Simulation summary

## (11-20) CaNbB4 surface (#191), 7.7 Å film
DFT-HSE06 results
theoretical band gap: 0.00 eV

## Bi2PoSe2 (#160), two-dimensional (2D) nanosheet, 1 layer
HISS results
theoretical band gap: 1.38 eV

## Ca2Cu2AsSb (P-6m2), (11-20) surface, 6.4 Å film
DFT-HSE06 results
theoretical band gap: 1.02 eV

## Sr3Ni3Ga4 (R3m), (11-20) surface, 5.1 Å film
DFT-HSE06 results
theoretical band gap: 0.00 eV

## (100) BeCd3S4 surface (#121), 11.2 Å film
DFT-HSE06 results
theoretical band gap: 1.72 eV

## ordered Ba0.5Sr0.5TaIr (#99)
DFT-r2SCAN results
theoretical band gap: 0.00 eV

## (100) ZrIrPtZn surface (#119), 10.2 Å film
BLYP results
theoretical band gap: 0.00 eV

## CaRhP (#198)
DFT-HSE06 results
theoretical band gap: 0.00 eV